Computed values

Formula & Case & Method & Remark & Result \\
\hline
hydrolytic silicon–silicon bond rupture facilitated by ethane-1,2-diamine in a Si(SiH$_3$)$_2$(OH)-SiH$_3$ cluster representing silicon in aqueous medium & 3 further explicit waters, etchant at 1 mol/L, associative path & LC-ωPBE-D3(BJ)/SMD//B3LYP-D4 & this method missed its lab check & Gibbs free energy of association of the separated reactants into the reactant complex at 25 °C 1.8 kJ mol⁻¹; activation free energy ΔG‡ from the isolated reactants to TS1 at 25 °C (H transfer with formation of the Si-O bond) 39.2 kJ mol⁻¹; relative Gibbs energy of intermediate 1 (adduct, 25 °C, separated reactants = 0) 34.6 kJ mol⁻¹; free-energy change at 25 °C on going from the separated reactants to the second transition state (in which Si–Si breaks and H is transferred) 47.1 kJ mol⁻¹; ΔG of the second intermediate vs. separated reactants (bond broken, new group bound to the center, 25 °C) 34.1 kJ mol⁻¹; G$_{rel}$ of the 3rd TS (H transfer, T = 25 °C, zero at separated reactants) 39.7 kJ mol⁻¹ \\
AlH$_2$(CH$_3$)(ads) → AlH$_2$(ads) + CH$_3$(ads) on Al$_3$Ti(110) with Al termination & - & rev-vdW-DF2 & - & r(Al···C) of the scissile bond in the transition structure 2.27 Å; ν$_{imag}$ of the transition state (magnitude, slab frozen) 82 1/cm; Bader charge on the adsorbate in the transition state (net) -1.03 e; ZPE difference between transition state and initial state -0.05 eV \\
splitting of chemisorbed Ni(NO) into a nickel adatom and adsorbed NO on Ni(111) & - & harmonic transition-state theory on optB88-vdW//rev-vdW-DF2 & the same calculation in rev-vdW-DF2 missed its lab check on barriers & log10(k$_{rev}$/s⁻¹) at 300 °C, per site at unit coverages 10.8 \\
thermal ALD of RuSi on Ru/Si-terminated CsCl-type RuSi(110) from Ru(dmbd)(CO)3, then SiH4 & doses: 10 Pa for 2 s then 100 Pa for 10 s, with 5 s purges, dmbd: 2,3-dimethylbutadiene & a mean-field microkinetic model on RPBE//rev-vdW-DF2 (worse than guessing on published processes) & this model missed its lab check; growth from the precursor alone may be false; the model has no sink for the precursor's carbon, so any that stays limits growth; no growth of RuSi; that may be false, as this functional puts deposition too far uphill & net Ru growth per cycle at 100 °C 0.00 atoms/nm²; net Si growth per cycle at 100 °C 0.00 atoms/nm²; net Ru growth per cycle at 200 °C 0.00 atoms/nm²; net Si growth per cycle at 200 °C 0.00 atoms/nm²; net Ru growth per cycle at 300 °C 0.00 atoms/nm²; net Si growth per cycle at 300 °C 0.00 atoms/nm² \\